At the PBEsol level, Al3SbTe2 in Immm, No. 71 shows a formation energy of -0.18 eV per atom.
At the HSE06 level, rock-salt BaO in Fm-3m (-0.5% biaxial strain in the (110) plane) shows a calculated smallest direct gap of 3.283 eV, an energy relative to the unstrained cell of 0.539 meV/atom and a mean in-plane stress, positive in tension of -0.794 GPa. In the lab, unstrained BaO (NaCl type, Fm-3m) shows a smallest direct gap of 3.98 eV (single crystal, 2 K, direct gap at X point).